DFT results

Compound  Space group  Method  T_ord (mean field) [K]  Weiss constant θ [K]
C12H12CoN4O4  #15  r2SCAN+rVV10  45  -46